Simulation summary

TiRh7 [Fm-3m, #225], +2% biaxial strain parallel to (001) by r2SCAN+SOC => electronic density of states near the Fermi level (within about 0.2 eV) 0.891 states/eV per atom, strain energy per atom 13.78 meV per atom, mean in-plane stress (negative in compression) 7.707 GPa
CaPd2Zn2 [I4/mmm] by DFT-r2SCAN => electronic density of states near the Fermi level (within about 0.2 eV) 0.323 states/eV per atom, isotropically averaged Drude plasma energy 5.222 eV, ħω_p,ab 5.708 eV, ħω_p,c 4.080 eV, ⟨ρλ⟩ (orientational average) 15.07 10⁻¹⁶ Ω m², in-plane ρ0 × λ (⊥ c) 13.07 10⁻¹⁶ Ω m²
HfSnS2Te2 [P3m1, #156], under uniaxial strain of +3% in the [11-20] direction, other dimensions fixed by HSE06+D3(BJ) => electronic density of states near the Fermi level (within about 0.2 eV) 0.084 states/eV per atom, strain energy per atom 6.204 meV per atom, uniaxial stress (+ tensile, − compressive) 2.745 GPa
TaZr2TiN4 [Pmm2, #25] by DFT-HSE06 => electronic density of states near the Fermi level (within about 0.2 eV) 0.323 states/eV per atom